hybrid DFT (HSE06) predicts that Sc2RuIn [P4/mmm, No. 123] (remark: not checked against measurements) has a S_F, summed over both spins of 15.8 Å⁻², a mean Fermi velocity v_F of 8.23 ×10⁵ m/s and a density of states at the Fermi level of 0.242 states/(eV atom).

DFT (r2SCAN) gives Ag2ScAl [Fm-3m, No. 225] (remark: not checked against measurements) a S_F, summed over both spins of 21.6 Å⁻², a mean Fermi velocity v_F of 6.79 ×10⁵ m/s and a density of states at the Fermi level of 0.385 states/(eV atom).